formula, symmetry, method, theoretical band-gap energy [eV]
AlO₆SbZn₂, No. 146, HSE06, 4.07